{"compound": "initially bare Si(100), with buckled dimers (p(2×2)), after adding 10.2 Cl per nm²", "system": "one impact of a neutral 25 eV Ar atom, incident along the normal, on a line that passes 1.95 Å from Cl 1.1 Å below the top and 1.75 Å from Si 4.3 Å below the top, slab at 0 K", "method": "r2SCAN+rVV10 on r2SCAN geometries", "remark": "not checked against measurements; a longer run might end differently; one trajectory, not a mean", "residual energy change ΔE (relaxed slab and departed species at rest minus unperturbed slab and free projectile) [eV]": 0.77}
{"compound": "bare (-111)-oriented monoclinic HfO2 surface", "system": "one impact of a neutral 50 eV Ne atom, incident along the normal, aimed at a point 0.1 Å from the highest Hf atom, on a line that passes 1.69 Å from O at the top and 0.10 Å from Hf 0.9 Å below the top, slab at 0 K", "method": "r2SCAN", "remark": "not checked against measurements; the pseudopotentials make the closest collision's repulsion too high; one trajectory, not a mean; too near zero to tell its sign", "residual energy change ΔE (relaxed slab and departed species at rest minus unperturbed slab and free projectile) [eV]": 0.11}
{"compound": "rearranged form of amorphous SiO2 with F", "system": "one impact of a neutral 25 eV Ar atom, incident along the normal, on a line that passes 0.81 Å from F at the top and 1.47 Å from Si 1.3 Å below the top, slab at 0 K", "method": "PBEsol on r2SCAN geometries", "remark": "not checked against measurements; one trajectory, not a mean; a learned potential made the glass", "residual energy change ΔE (relaxed slab and departed species at rest minus unperturbed slab and free projectile) [eV]": 2.65}
{"compound": "bare (111) face of Cu", "system": "one impact of a neutral 5 eV Cl atom, incident perpendicular to a 0 K slab, targeted 0.1 Å from the uppermost Cu atom, undeflected path passing 0.10 Å from a top Cu atom and 1.36 Å from one 2.1 Å below the top", "method": "r2SCAN", "remark": "not checked against measurements; one trajectory, not a mean", "lasting energy change (of the relaxed slab holding the Cl and whatever left it, at rest, over the untouched slab and the free projectile) [eV]": -3.52}